DFT results

tetragonal Mg$_5$RhCu (space group P4/mmm) by hybrid DFT (HSE06) (remark: without LO-TO splitting) => highest phonon wavenumber at q = 0 (without LO–TO splitting) 311 cm⁻¹